Simulation summary

* ferroelectric orthorhombic hafnium oxide, nitrogen at the oxygen position, O site with Hf coordination number 3 and average bond distance 2.10 Å, supercell moment 1 μB for charge 0, 0 μB for charge -1, metastable atomic arrangement for charge -1: HSE06 hybrid DFT (remark: from an extrapolated curve; such barriers missed their lab check, and real ones can be far lower) classical capture barrier from the configuration-coordinate curves (hole capture at charge -1) 0.30 eV
* InGaZnO₄ (IGZO) [P2/m, monoclinic], tungsten-oxygen pair (W_In–Oᵢ), cation-ordered model, 6-fold O-coordinated In site, mean neighbour distance 2.19 Å, spin moment 0 μB at charge +1 and 1 μB at charge 0, higher-energy local minimum at charge +1: r2SCAN meta-GGA (remark: one charge would lose its carrier to a band; such barriers missed their lab check, and real ones can be far lower) classical capture barrier from the configuration-coordinate curves (electron capture at charge +1) 0.29 eV, classical capture barrier from the configuration-coordinate curves (hole capture at charge 0) 0.34 eV
* bixbyite In2O3 [Ia-3], C on O's site, net spin 1 μB at charge +3 and 0 μB at charge +2: HISS (remark: it has rearranged away from the named sites; a lower state was found; one charge is never the lowest (negative U); from an extrapolated curve; such barriers missed their lab check, and real ones can be far lower) classical capture barrier from the configuration-coordinate curves (electron capture at charge +3) 0.07 eV
* wurtzite GaN [P63mc], As on N's site next to F on N's site, net spin 1 μB at charge +1 and 0 μB at charge 0: HSE06 hybrid DFT (remark: one charge is never the lowest (negative U); such barriers missed their lab check, and real ones can be far lower) classical capture barrier from the configuration-coordinate curves (electron capture at charge +1) 0.01 eV, Marcus capture barrier (electron capture at charge +1) 0.02 eV, Marcus capture barrier (hole capture at charge 0) 0.23 eV
* ordered Hf₀.₅Zr₀.₅O₂ [Pc, monoclinic], antimony at the hafnium position, μ_tot(q = 0) = 1 μB, μ_tot(q = -1) = 0 μB: HSE06 hybrid DFT (remark: one charge is never the lowest (negative U); such barriers missed their lab check, and real ones can be far lower) classical capture barrier from the configuration-coordinate curves (electron capture at charge 0) 0.55 eV, Marcus capture barrier (electron capture at charge 0) 0.52 eV
* wurtzite aluminum nitride [P6₃mc, hexagonal], technetium at the aluminum position, μ_tot(q = -1) = 5 μB, μ_tot(q = -2) = 4 μB: HISS (remark: such barriers missed their lab check, and real ones can be far lower) classical capture barrier from the configuration-coordinate curves (electron capture at charge -1) 0.01 eV, Marcus capture barrier (electron capture at charge -1) 0.00 eV
* β-silicon nitride [P6₃/m, hexagonal], silicon-hydrogen pair (Si_N–Hᵢ), 3-fold Si-coordinated N site, mean distance 1.74 Å, total magnetic moment 0 μB for q = 0 and 1 μB for q = -1: DD-r2SCAN (remark: one charge is never the lowest (negative U); one vibration describes it poorly; such barriers missed their lab check, and real ones can be far lower) classical capture barrier from the configuration-coordinate curves (electron capture at charge 0) 0.05 eV, Marcus capture barrier (electron capture at charge 0) 0.00 eV
* periclase (magnesium oxide), chromium at the magnesium position, μ_tot(q = +2) = 2 μB, μ_tot(q = +1) = 3 μB: HSE06 hybrid DFT (remark: such barriers missed their lab check, and real ones can be far lower) classical capture barrier from the configuration-coordinate curves (hole capture at charge +1) 0.08 eV, Marcus capture barrier (hole capture at charge +1) 0.08 eV